crystal, space group, system, functional, remark, result
Ti5O8, P1, -, r2SCAN+U, -, elastic constant (C24) 21.3 GPa; elastic constant (C25) 1.6 GPa; elastic constant (C26) -9.6 GPa; elastic constant (C34) 0.2 GPa; elastic constant (C35) 8.0 GPa; elastic constant (C36) -4.1 GPa
Ni4Cu3Sn, Pmma, -, DFT-r2SCAN, -, states at the Fermi level 0.50 per eV per atom
C28H34N8O8S2, P-1, -, r2SCAN+rVV10, -, electron density of states mass 7.9 m_e; effective density of conduction states at 300 K 5.6e+20 per cm³; distance to the next conduction band 1.49 eV; hole density of states mass 16 m_e; effective density of valence states at 300 K 1.6e+21 per cm³; distance to the next valence band 0.21 eV
LiCr5Se8, Cm, -, r2SCAN shifted to the HSE06 gap, -, calculated onset above band gap 0.19 eV; onset of direct absorption at 10 per μm 1.55 eV; direct absorption at 589 nm 29 per μm; efficiency of an ideal solar cell 0.5 μm thick by direct absorption 26.5 %
Ca2YTcO6, P21/c, -, DFT-r2SCAN, -, effective density of valence states at 300 K 2e+20 per cm³; distance to the next valence band of its spin 0.00 eV; distance to the valence top of the other spin 1.84 eV
CrZn2Al, P4/mmm, -, DFT-r2SCAN, -, resistivity times mean free path along worst axis 28.3 ×10⁻¹⁶ Ω m²
ScPt2Sn2, P2_1/m, -, DFT-r2SCAN, "metallic, and in good metals electrons carry most of the heat", bulk over shear modulus 3.64; longitudinal sound speed 3.57 km/s; transverse sound speed 1.60 km/s; mean sound speed 1.81 km/s; Debye temperature 196 K; minimum lattice thermal conductivity 0.50 W/(m K)
AuIn2PuO8, C2/m, -, r2SCAN+U, -, field gradient Vzz (In) -9.40 ×10²¹ V/m²; field gradient's asymmetry (In) 0.61; quadrupole coupling size (In) 175 MHz; highest NQR line (In) 28.3 MHz
K3BS3O12, Ibca, -, DFT-r2SCAN, -, field gradient Vzz (B) 0.73 ×10²¹ V/m²; field gradient's asymmetry (B) 0.90; quadrupole coupling size (B) 0.718 MHz; highest NQR line (B) 0.405 MHz
antiperovskite Nd3PbN, Pm-3m, -, r2SCAN+rVV10, -, nearest neighbours (Nd–N) 2.50 Å; nearest neighbours (Nd–Pb) 3.54 Å
C12H12B2F4N4O, P2_1, -, r2SCAN with spin–orbit coupling, -, valence spin splitting 0.00 meV; conduction spin splitting 0.00 meV
YPdPtAl, P-6m2, -, DFT-r2SCAN, -, unscreened plasma energy of free electrons 4.76 eV; least unscreened plasma energy over polarisations 3.70 eV; lowest plasmon 13.03 eV; plasmonic quality −ε1/ε2 at 633 nm 0.81; sunlight absorbed by an opaque piece 37 %; daylight through a 10 nm film 49 %
GdIr2B2, Fddd, -, DFT-r2SCAN, -, quadrupole coupling size (B) 1.32 MHz; highest NQR line (B) 0.754 MHz
Y2NS, R-3m, -, DFT-r2SCAN, -, mean Bader basin volume (Y) 14.2 Å³; mean Bader basin volume (N) 17.2 Å³; mean Bader basin volume (S) 25.2 Å³
P2TeS6, R3, -, r2SCAN+rVV10, -, calculated band gap 1.60 eV
Ti2Pt2In, P4/mbm, -, DFT-r2SCAN, -, "electrons per atom (filled shells, Ti 3d) 2.8; band centre from the Fermi level (filled shells, Ti 3d) -2.52 eV; electrons per atom (filled shells, Pt 5d) 8.9; band centre from the Fermi level (filled shells, Pt 5d) -4.24 eV; electrons per atom (filled shells, In 5s) 1.2; band centre from the Fermi level (filled shells, In 5s) -6.41 eV"
SrRhF6, R-3, -, DFT-r2SCAN, -, Curie temperature 1.6 K; mean field temperature 2.0 K; Curie Weiss temperature 2.0 K; magnon bandwidth 1.9 meV; spin wave stiffness 5.1 meV Å²; exchange stiffness 0.02 pJ/m
trirutile Cr2WO6, -, -, r2SCAN+U, -, nearest neighbours (W–O) 1.91 Å; nearest neighbours (Cr–O) 1.96 Å
Ta10Nb3, P-1, -, DFT-r2SCAN, -, "electrons per atom (filled shells, Ta 5d) 4.0; band centre from the Fermi level (filled shells, Ta 5d) -1.71 eV; electrons per atom (filled shells, Nb 4d) 4.4; band centre from the Fermi level (filled shells, Nb 4d) -1.66 eV"
Y3Pt9GaB2, P-3m1, -, DFT-r2SCAN, -, unscreened plasma energy of free electrons 2.13 eV; least unscreened plasma energy over polarisations 1.99 eV; sunlight absorbed by an opaque piece 43 %; daylight through a 10 nm film 20 %; width of hyperbolic range 0.00 eV; mean interband ε2 from 800 to 2500 nm 36
MnNiPtIn, F-43m, -, DFT-r2SCAN, -, magnetisation 0.90 T; spin polarisation at Fermi level -45 %
Y4PtAg3, P4/mmm, -, DFT-r2SCAN, -, colour CIELAB (L*) 71; colour CIELAB (a*) 4; colour CIELAB (b*) 11; colour CIELAB (C*) 12
Y4Al5Si2, P2/m, -, DFT-r2SCAN, -, nearest neighbours (Si–Si) 2.33 Å; nearest neighbours (Al–Si) 2.50 Å; nearest neighbours (Al–Al) 2.70 Å; nearest neighbours (Y–Si) 2.97 Å
GdHS, P6_3/mmc, -, DFT-r2SCAN, -, formation energy -1.74 eV per atom
Ti8CN2, C2/m, -, DFT-r2SCAN, -, elastic constant (C44) 79.9 GPa; elastic constant (C55) 74.8 GPa; elastic constant (C66) 77.4 GPa; elastic constant (C15) 23.2 GPa; elastic constant (C25) -12.4 GPa; elastic constant (C35) 9.4 GPa
Sr2Ir2Zn, Immm, -, DFT-r2SCAN, -, unscreened plasma energy of free electrons 4.07 eV; least unscreened plasma energy over polarisations 2.41 eV; lowest plasmon 12.23 eV; plasmonic quality −ε1/ε2 at 633 nm 0.13; sunlight absorbed by an opaque piece 49 %; daylight through a 10 nm film 35 %
Er3Rh3Ga8, Immm, -, DFT-r2SCAN, -, mean Bader basin volume (Er) 15.9 Å³; mean Bader basin volume (Rh) 19.3 Å³; mean Bader basin volume (Ga) 17.5 Å³
Cs2Ag2TiSe4, C222, -, r2SCAN+rVV10, -, "electrons per atom (filled shells, Se 4p) 4.9; band centre from the valence band top (filled shells, Se 4p) -2.31 eV"
Sr2MgIrO6, I4/m, 193Ir Mössbauer parameters, DFT-r2SCAN, -, isomer shift against Ir metal (Ir) 0.97 mm/s
Ba4Bi2S, C2/m, -, r2SCAN with spin–orbit coupling, -, valence spin splitting 0.00 meV; valence spin splitting coefficient α 0.00 eV Å; conduction spin splitting 0.00 meV; conduction spin splitting coefficient α 0.00 eV Å
Cu6As4S9, P1, -, DFT-r2SCAN, -, mean Bader charge (Cu) 0.56 e; mean Bader charge (As) 0.74 e; mean Bader charge (S) -0.70 e
MnTe2, R-3m, -, r2SCAN+rVV10, -, mean Bader charge (Mn) 0.85 e; mean Bader charge (Te) -0.43 e